Calculated properties

rev-vdW-DF2 run on CuGe2Zn3O6 [P4mm] (remark: doubtful) finished: DOS near E_F (about ±0.4 eV) = 0.155 states/eV per atom
DFT-PBEsol run on TiNb2TaO8 [Pm], -1.6% biaxial strain in the (010) plane finished: DOS near E_F (about ±0.4 eV) = 0.538 states/eV per atom, strain-induced change in total energy = 6.733 meV per atom, mean in-plane stress σ_∥ (positive = tensile) = -5.684 GPa
DFT-PBEsol run on Si₈C₃Ge₅ [Cm, monoclinic], +1.2% biaxial strain in the (001) plane finished: DOS near E_F (about ±0.4 eV) = 0.141 states/eV per atom, mean in-plane stress σ_∥ (positive = tensile) = 1.275 GPa
LAK run on AuAg₉In₂ [Cmmm, orthorhombic], +3.38% shear strain between [001] and [010] finished: DOS near E_F (about ±0.4 eV) = 0.296 states/eV per atom, strain-induced change in total energy = 1.980 meV per atom, σ_shear = 0.935 GPa
DFT-PBEsol run on CoPt₃Ni₂Cu₆ [Pmm2, orthorhombic], +2.4% biaxial strain in the (100) plane finished: DOS near E_F (about ±0.4 eV) = 0.829 states/eV per atom, degree of spin polarisation around E_F = -22.10 %, maximum local spin moment = 1.639 μ_B, mean in-plane stress σ_∥ (positive = tensile) = 7.604 GPa
GFN1-xTB (tight binding) run on Chevrel-phase Mo₆SnS₈, +1.6% biaxial strain in the (10-10) plane finished: DOS near E_F (about ±0.4 eV) = 0.599 states/eV per atom, strain-induced change in total energy = 4.620 meV per atom, mean in-plane stress σ_∥ (positive = tensile) = 2.497 GPa
SCAN run on Nb₃WO₈ [P2/m, monoclinic], -2% biaxial strain in the (001) plane finished: DOS near E_F (about ±0.4 eV) = 0.383 states/eV per atom
DFT-PBEsol run on Co₂AgPd [P2/m, monoclinic], no spin finished: DOS near E_F (about ±0.4 eV) = 2.119 states/eV per atom, total energy with respect to the ferromagnetically initialised solution = 337.1 meV per Co atom
DFT-PBE run on Cu₂Al₅ [P6₃/mmc, hexagonal] finished: DOS near E_F (about ±0.4 eV) = 0.355 states/eV per atom
revPBE run on ZrTaCu2 [P4mm], at 2 GPa finished: DOS near E_F (about ±0.4 eV) = 0.912 states/eV per atom
r2SCAN+D3(BJ) run on AlSb [Cmcm, orthorhombic] finished: DOS near E_F (about ±0.4 eV) = 0.297 states/eV per atom
DFT (LDA) run on ZrTe₂ [Cmc2₁, orthorhombic] finished: DOS near E_F (about ±0.4 eV) = 0.311 states/eV per atom, energy relative to the Cmce phase = -5.58 meV per atom
DFT-PBE run on GeSi₁₄C [P3m1, trigonal] finished: DOS near E_F (about ±0.4 eV) = 0.067 states/eV per atom
rev-vdW-DF2 run on B₃N₂Sb [P6̄m2, hexagonal] (remark: doubtful) finished: DOS near E_F (about ±0.4 eV) = 0.160 states/eV per atom
DFT (LDA) run on AlB₂P₃ [P3m1, trigonal] finished: DOS near E_F (about ±0.4 eV) = 0.301 states/eV per atom
DFT-PBE run on HfV5CN5 [P3m1], -3.6% biaxial strain in the (0001) plane, other dimensions held finished: DOS near E_F (about ±0.4 eV) = 0.548 states/eV per atom, strain-induced change in total energy = 52.66 meV per atom, mean in-plane stress σ_∥ (positive = tensile) = -26.39 GPa
rev-vdW-DF2 run on PbTiCSn [P3m1, trigonal] finished: DOS near E_F (about ±0.4 eV) = 0.604 states/eV per atom
GFN1-xTB (tight binding) run on TaW₂MoS₈ [Pmm2, orthorhombic], +6.75% shear strain between [100] and [001] finished: DOS near E_F (about ±0.4 eV) = 0.279 states/eV per atom, strain-induced change in total energy = 16.24 meV per atom, σ_shear = 4.560 GPa
DFT-PBEsol run on TiZr₂MoB₈ [Pmmm, orthorhombic] finished: DOS near E_F (about ±0.4 eV) = 0.252 states/eV per atom
DFT-PBEsol run on CuO₂ [Fd3̄m, cubic] finished: DOS near E_F (about ±0.4 eV) = 0.801 states/eV per atom, degree of spin polarisation around E_F = 58.70 %, maximum local spin moment = 0.311 μ_B
PBE+D3(BJ) run on WTiMo₂Te₈ [Pm, monoclinic] finished: DOS near E_F (about ±0.4 eV) = 0.433 states/eV per atom
DFT-PBEsol run on B2 AuZn [Pm-3m] finished: DOS near E_F (about ±0.4 eV) = 0.242 states/eV per atom
TPSS run on LuSbAs [C2, monoclinic], +3% uniaxial strain along [010] finished: DOS near E_F (about ±0.4 eV) = 0.294 states/eV per atom
DFT (LDA) run on W₂MoVS₈ [Pmm2, orthorhombic], -1.5% biaxial strain in the (010) plane finished: DOS near E_F (about ±0.4 eV) = 0.242 states/eV per atom, strain-induced change in total energy = 7.086 meV per atom, mean in-plane stress σ_∥ (positive = tensile) = -4.664 GPa